{"formula": "wurtzite AlN", "sg": "P63mc", "case": "B on Al's site next to Ge on Al's site, charge 0, spin 1/2, about C1 symmetry, nucleus: Al with 4 N at 1.85 to 1.90 Å, 3.24 Å from the atom with the most spin", "xc": "PBEsol on HSE06 geometries", "remark": "this charge is never the stable one", "quadrupole coupling constant CQ(²⁷Al) [MHz]": 1.97, "spin density integrated over the atom's Voronoi cell [electrons]": 0.021}